Simulation summary

1. Sc3Y2S2 in No. 139: r²SCAN D_calc 3.80 g/cm^3, energy above the convex hull of competing phases 19 meV atom⁻¹, atomization energy per atom 5.02 eV/atom, N(E_F) 0.70 per eV per atom